First-principles data

An O atom (bonded to 3 In and 1 Zn; to 3 In without the defect; 2.79 Å from the defect) at interstitial H (charge -1; as H on metal; nearest metals In at 1.8 Å, In at 2.8 Å, Zn at 2.9 Å, Ga at 3.2 Å and In at 3.2 Å) in amorphous In-Ga-Zn-O (In:Ga:Zn = 10:1:1) was studied in r2SCAN (remark: not checked against measurements; a learned potential made the glass; usually not the lowest form at this charge; includes a lasting rearrangement of the glass; without the cell's charged background, about 0.2 eV higher per unit of positive charge; with the core hole its sign may differ), where its initial-state ΔBE(O 1s) vs. the O mean in the defect-free film equals -0.22 eV and its initial-state ΔBE(O 1s) vs. the same atom without the defect equals -0.01 eV.
An O atom (bonded to 3 In and 1 Ga; 2.77 Å from the defect) at an O vacancy with one H 3.6 Å away (charge -1; as H on metal; the missing O was bonded to 2 In and 1 Ga; the metals nearest to the vacant site are Zn at 1.5 Å, In at 1.9 Å, Zn at 2.1 Å, Zn at 2.6 Å and Ga at 3.0 Å) in amorphous InGaZnO4 (cooled at 270 K/ps) was studied in r2SCAN (remark: not checked against measurements; a learned potential made the glass; metals trap two of the electrons, and in HSE06 such forms are almost never as stable as charge +1; includes a lasting rearrangement of the glass; without the cell's charged background, about 0.2 eV higher per unit of positive charge; with the core hole its sign may differ), where its initial-state ΔBE(O 1s) vs. the O mean in the defect-free film equals 0.41 eV and its initial-state ΔBE(O 1s) vs. the same atom without the defect equals 0.01 eV.
An O atom (bonded to 2 In and 1 Ga; 3.03 Å from the defect) at interstitial H (charge -1; as H on metal; nearest metals Ga at 1.6 Å, In at 2.1 Å, Zn at 2.9 Å, Zn at 3.4 Å and Zn at 3.4 Å) in amorphous In-Ga-Zn-O (In:Ga:Zn = 1:2:1) was studied in r2SCAN (remark: not checked against measurements; a learned potential made the glass; usually not the lowest form at this charge; includes a lasting rearrangement of the glass; without the cell's charged background, about 0.2 eV higher per unit of positive charge; with the core hole its sign may differ), where its initial-state ΔBE(O 1s) vs. the O mean in the defect-free film equals 0.46 eV and its initial-state ΔBE(O 1s) vs. the same atom without the defect equals -0.03 eV.
An O atom (bonded to 4 Ga; 2.67 Å from the defect) at interstitial H (charge +1; as a hydroxyl; nearest metals Ga at 2.3 Å, Ga at 2.6 Å, Ga at 2.8 Å, Ga at 2.8 Å and Ga at 2.8 Å) in non-crystalline In-Ga oxide of metal composition In:Ga = 1:5 was studied in r2SCAN (remark: not checked against measurements; a learned potential made the glass; without the cell's charged background, about 0.2 eV higher per unit of positive charge; with the core hole its sign may differ), where its initial-state ΔBE(O 1s) vs. the O mean in the defect-free film equals 0.44 eV and its initial-state ΔBE(O 1s) vs. the same atom without the defect equals 0.12 eV.